DFT results

Q: What does DFT (PBEsol) give for AgCu2InSe4 [I-42m] (on the lattice of AgCd2InSe4) (remark: without LO-TO splitting)?
A: The top zone-centre optical mode is 157 1/cm.